First-principles data

Task: estimate the r²SCAN result for O_i in the interfacial region of SiO₂ on Si(110) (0.7 Å into the Si from interface 1, bonded to 2 Si at charge 0) (remark: one site in one model; shallow levels aren't counted).
Answer: Fermi-level-independent charge state within the band gap of Si 0.00 e